First-principles data

PBEsol on r2SCAN+rVV10 geometries run on short-circuited RuAl(110)/ZrO2(001)/RuAl(110) capacitor with a ferroelectric Pca2_1 film, 8 cation planes thick, CsCl-type RuAl strained to fit the film, abrupt single-domain model, polarization counted from cubic fluorite, polarized from bottom to top, with one O moved from the film's outermost layer into the electrode at the top interface, one per 80 Å², neutral cell (remark: the same calculation in r2SCAN+rVV10 missed its lab check; includes a change in the film far from the defect; includes a slide or shear of the stack) finished: E(O moved into electrode) − E(O on its original site) = 1.88 eV
RPBE on r2SCAN+rVV10 geometries run on a shorted capacitor of polar (Pca21) Hf0.5Zr0.5O2 (001) between Zr-ended ZrB2(0001) electrodes, 8 cation planes thick, ordered alloy, AlB2-type ZrB2 strained to fit the film, abrupt single-domain model, polarization counted from cubic fluorite, polarized from bottom to top, with one O moved from the film's outermost layer into the electrode at the top interface, one per 79 Å², neutral cell (remark: the same calculation in r2SCAN+rVV10 missed its lab check; the moved atom left the layer that it was put in; the film became distorted at an interface) finished: E(O moved into electrode) − E(O on its original site) = 0.11 eV
PBEsol on r2SCAN+rVV10 geometries run on a shorted capacitor of polar (Pca21) Hf0.5Zr0.5O2 (001) between Zr(0001) electrodes, 8 cation planes thick, ordered alloy, hcp Zr strained to fit the film, abrupt single-domain model, polarization counted from cubic fluorite, polarized from bottom to top, with one O moved from the film's outermost layer into the electrode at the top interface, one per 79 Å², neutral cell (remark: the same calculation in r2SCAN+rVV10 missed its lab check; the electrode is strained by up to 6.6%; an electrode reconstructed) finished: E(O moved into electrode) − E(O on its original site) = -0.43 eV
PBEsol with a finer k-mesh on r2SCAN+rVV10 geometries run on a shorted capacitor of polar (Pca21) ZrO2 (001) between Ir(110) electrodes, 8 cation planes thick, fcc Ir strained to fit the film, abrupt single-domain model, polarization counted from cubic fluorite, polarized from bottom to top, with one O moved from the film's outermost layer into the electrode at the top interface, one per 80 Å², neutral cell (remark: the same calculation in r2SCAN+rVV10 missed its lab check; an electrode reconstructed; the defect may be spread over several sites; includes a change in the film far from the defect; includes a slide or shear of the stack) finished: E(O moved into electrode) − E(O on its original site) = 4.52 eV
r2SCAN+rVV10 run on short-circuited TiC(111)/Pca2_1-Hf0.5Zr0.5O2(001)/TiC(111) heterostructure with each electrode terminated by its Ti plane, 8 cation planes thick, ordered alloy, rock-salt TiC strained to fit the film, abrupt single-domain model, polarization counted from cubic fluorite, polarized from bottom to top, with one O moved from the film's outermost layer into the electrode at the bottom interface, one per 79 Å², neutral cell (remark: this method missed its lab check; an electrode reconstructed; the defect may be spread over several sites; the film became distorted at an interface) finished: E(O moved into electrode) − E(O on its original site) = 1.01 eV
RPBE on r2SCAN+rVV10 geometries run on short-circuited Ir(110)/HfO2(001)/Ir(110) capacitor with a polar Pca2_1 film, 8 cation planes thick, fcc Ir strained to fit the film, abrupt single-domain model, polarization counted from cubic fluorite, polarized from bottom to top, with one O moved from the film's outermost layer into the electrode at the bottom interface, one per 79 Å², neutral cell (remark: the same calculation in r2SCAN+rVV10 missed its lab check) finished: E(O moved into electrode) − E(O on its original site) = 4.53 eV
PBEsol with a finer k-mesh on r2SCAN+rVV10 geometries run on short-circuited CoAl(110)/ZrO2(001)/CoAl(110) capacitor with a ferroelectric Pca2_1 film, 8 cation planes thick, CsCl-type CoAl strained to fit the film, abrupt single-domain model, polarization counted from cubic fluorite, polarized from bottom to top, with one O moved from the film's outermost layer into the electrode at the top interface, one per 80 Å², neutral cell (remark: the same calculation in r2SCAN+rVV10 missed its lab check; the electrode is strained by up to 6.5%) finished: E(O moved into electrode) − E(O on its original site) = 2.49 eV
LDA on r2SCAN+rVV10 geometries run on short-circuited IrO2(100)/Pca2_1-HfO2(001)/IrO2(100) heterostructure with each electrode terminated by its O plane, 8 cation planes thick, rutile IrO2 strained to fit the film, abrupt single-domain model, polarization counted from cubic fluorite, polarized from bottom to top, with one O moved from the film's outermost layer into the electrode at the bottom interface, one per 79 Å², neutral cell (remark: the same calculation in r2SCAN+rVV10 missed its lab check; the electrode is strained by up to 5.1%; includes a slide or shear of the stack; the film became distorted at an interface) finished: E(O moved into electrode) − E(O on its original site) = 4.65 eV
RPBE on r2SCAN+rVV10 geometries run on short-circuited Hf(0001)/Hf0.5Zr0.5O2(001)/Hf(0001) capacitor with a polar Pca2_1 film, 8 cation planes thick, ordered alloy, hcp Hf strained to fit the film, abrupt single-domain model, polarization counted from cubic fluorite, polarized from bottom to top, with one O moved from the film's outermost layer into the electrode at the top interface, one per 79 Å², neutral cell (remark: the same calculation in r2SCAN+rVV10 missed its lab check; the electrode is strained by up to 5.1%) finished: E(O moved into electrode) − E(O on its original site) = -0.10 eV
PBEsol on r2SCAN+rVV10 geometries run on short-circuited Pt(110)/HfO2(001)/Pt(110) capacitor with a polar Pca2_1 film, 8 cation planes thick, fcc Pt strained to fit the film, abrupt single-domain model, polarization counted from cubic fluorite, polarized from bottom to top, with one O moved from the film's outermost layer into the electrode at the bottom interface, one per 79 Å², neutral cell (remark: the same calculation in r2SCAN+rVV10 missed its lab check; the electrode is strained by up to 6.2%; an electrode reconstructed; the defect may be spread over several sites; includes a change in the film far from the defect) finished: E(O moved into electrode) − E(O on its original site) = 3.12 eV